Simulation summary

According to DFT (r2SCAN), LiTaO2 (#194) has a r2SCAN high-frequency relative permittivity of 7.33.
At the DFT (r2SCAN) level, AgCu7Ga8O16 (#1) shows a r2SCAN high-frequency relative permittivity of 5.29.
At the DFT (r2SCAN) level, NaInSn2 (#19) shows a r2SCAN high-frequency relative permittivity of 21.08.
According to DFT (r2SCAN), La4Ga2O9 (#14) has a r2SCAN high-frequency relative permittivity of 3.73.
According to DFT (r2SCAN), zinc-blende ZnTe has a r2SCAN high-frequency relative permittivity of 7.84. When ZnTe (F-43m) is measured, the electronic permittivity is 7.28 (sphalerite).
According to DFT (r2SCAN), BeCdSi2P4 (I-4) has a r2SCAN high-frequency relative permittivity of 9.37.
At the DFT (r2SCAN) level, Cd8Ga7SbP8S8 (P1) shows a r2SCAN high-frequency relative permittivity of 8.22.
According to DFT (r2SCAN), MgMo3S4 (P-1) has a r2SCAN high-frequency relative permittivity of 11.70.
According to DFT (r2SCAN), 2H-NaTaS2 has a r2SCAN high-frequency relative permittivity of 10.10.
At the DFT (r2SCAN) level, ordered ZnSe0.8S0.2 (#82) shows a r2SCAN high-frequency relative permittivity of 6.20.
According to DFT (r2SCAN), defect chalcopyrite HgGa2S4 (I-4) has a r2SCAN high-frequency relative permittivity of 6.13.
According to DFT (r2SCAN), AgZn2InTe4 (#82) has a r2SCAN high-frequency relative permittivity of 8.72.
At the DFT (r2SCAN) level, ordered CdTe0.2S0.8 (#119) shows a r2SCAN high-frequency relative permittivity of 6.04.
According to DFT (r2SCAN), Li2CeP2 (#164) has a r2SCAN high-frequency relative permittivity of 12.22.
According to DFT (r2SCAN), La2ZrSe5 (#62) has a r2SCAN high-frequency relative permittivity of 9.59.
According to DFT (r2SCAN), SrCaMgSi2O7 (P21) has a r2SCAN high-frequency relative permittivity of 2.74.